First-principles data

crystal	symmetry	system	method	atomic volume [Å³ per atom]
NbxMn1−xRh (x = 0.75)	P4/mmm	random substitutional alloy	DFT-r2SCAN	15